optB88-vdW//rev-vdW-DF2 run on step from cyclo[CCHCH(O)CHCHCH]* and O* (initial state) to cyclo[CCCH(O)CHCHCH]* and OH* (final state) on the Ir(211) facet (remark: the same calculation in rev-vdW-DF2 missed its lab check) finished: activation energy relative to the separately adsorbed reactants = 1.59 eV
r2SCAN+rVV10//rev-vdW-DF2 run on c-[C(C(CH)(CH2))CCHC(CH3)CHCH]* + O* → c-[C(C(CH)(CH2))CCHC(CH2)CHCH]* + OH* on Ru(10-15) (remark: the same calculation in rev-vdW-DF2 missed its lab check) finished: activation energy relative to the separately adsorbed reactants = 1.74 eV